Simulation summary

When the center formed by B→C substitution at (0,0) and (1,2), N→C at (1,1) and (1,2), N→O at (-1,1) and B→Be at (-1,1) in (+1, +1)%-strained hexagonal BN is calculated with ΔSCF with r2SCAN, the triplet level above the ground state is 1.51 eV.